crystal  space group  theory  remark  energy to give off solid I [eV per I atom]
GeI2Cl2  C2/c  r²SCAN+rVV10  the crystal is unstable  0.20